Simulation summary

Task: estimate the r2SCAN+rVV10 result for a top Hf atom (originally bonded to 6 F) carrying 1 acac (the surface has 1 F fewer) on HfF4(-111) (1.78 nm² cell).
Answer: Hf Bader charge 2.87 e, total Bader charge of the ligands -0.55 e, outward displacement of the Hf atom 0.05 Å, shortest surface bond of the Hf atom 2.12 Å and CN of Hf to the surface (remaining bonds, excluding ligands) 4